Simulation summary

LiScCoH5 (space group #129), biaxially strained by -3% in the (001) plane
functional: PBE
energy relative to the unstrained cell: 7.597 meV/atom
mean in-plane stress, positive in tension: -4.778 GPa